DFT results

We ran r2SCAN+U on Mn3O5 in P-1, no. 2 and found that its occupation n_3d per Mn atom is 4.9, its DOS-weighted average of E − E_F over occupied Mn 3d states is -4.79 eV, its occupation n_2p per O atom is 5.0 and its DOS-weighted average of E − E_F over occupied O 2p states is -4.52 eV.
When RuOF3 in P212121, no. 19 is calculated with r2SCAN, the occupation n_4d per Ru atom is 5.4, the Ru 4d-band center vs. VBM (occupied states) is -4.70 eV, the occupation n_2p per O atom is 4.6, the O 2p-band center vs. VBM (occupied states) is -4.39 eV, the occupation n_2p per F atom is 5.5 and the F 2p-band center vs. VBM (occupied states) is -4.04 eV.
We ran r2SCAN+U on Li4MnSbO6 in C2, no. 5 and found that its occupation n_2p per O atom is 5.2 and its O 2p-band center vs. VBM (occupied states) is -3.64 eV.
We ran r2SCAN on EuCd(OH)2Cl2 in P3m1, no. 156 and found that its occupation n_2p per O atom is 5.0, its DOS-weighted average of E − E_F over occupied O 2p states is -6.27 eV, its occupation n_1s per H atom is 0.3, its DOS-weighted average of E − E_F over occupied H 1s states is -8.78 eV, its occupation n_3p per Cl atom is 5.6 and its DOS-weighted average of E − E_F over occupied Cl 3p states is -5.33 eV.